Simulation summary

Compound & Space group & System & Method & Remark & Result & measured \\
\hline
Hf$_{2}$Pb$_{3}$C$_{3}$Sn$_{2}$ & R3m & at p = 4 GPa & DFT-r2SCAN & - & theoretical E$_{gap}$ 0.00 eV & - \\
Ga$_{3}$Ag & Cmmm & - & SevenNet-l3i5 (machine-learned potential) & doubtful: it relaxed to a cell whose proportions differ from the given one's by over 8% & cell volume per atom 18.8 A^3/atom & - \\
Ta$_{3}$CB$_{2}$ & Amm2 & - & DFT-r2SCAN & - & unit-cell edge length a 6.593 Å; lattice constant b 7.744 Å; c 5.662 Å; ρ 13.24 g/cm3; mean nearest-neighbour (NN) spacing 1.969 Å & - \\
KSrZrNbO6 & P4/nmm & +1.5% biaxial strain in the (001) plane & DFT-r2SCAN & doubtful & m$_{h}$* (harmonic average over directions) 1.645 m0 & - \\
C15 Al$_{2}$Sc & - & - & SevenNet-l3i5 (machine-learned potential) & - & min. optical phonon freq. at Γ (imag. as negative) 151.2 cm^-1 & - \\
WC (tungsten carbide) & P6$_{3}$mc & same cell size and shape as WN & DFT-PBEsol & - & mean nearest-neighbour (NN) spacing 1.993 Å; mean C-site bond distance (CN = 4) 2.041 Å & - \\
L10 FeNi & P4/mmm & (100) in-plane biaxial strain of +1.5% & DFT-PBE & - & DOS near E$_{F}$ (about ±0.2 eV) 0.636 states/eV per atom; average Fermi velocity 4.643 10⁵ m/s; spin polarization near the Fermi level -32.85 %; maximum site-projected spin moment 2.571 Bohr magnetons & unstrained Fe0.5Ni0.5 (alloy, Fm-3m): ordered moment 2.54 μB (single crystal, for Fe, 300 K, disordered, neutron scattering) \\
GaIn$_{3}$P$_{2}$As$_{2}$ & Cm & - & DFT-r2SCAN & doubtful: it includes the strain energy of another functional's geometry & formation energy per atom -0.39 eV atom⁻¹ & - \\